Computed values

triclinic Zr-Ti-Nb-Ni compound ZrTi2Nb3Ni9 (space group P1) was studied in MACE-MPA-0 (machine-learned potential), where its energy of mixing ΔE_mix (reference states: Ti2Nb4Ni9 and Zr4Ti2Ni9, both in space group Cm) equals 0.249 meV/atom.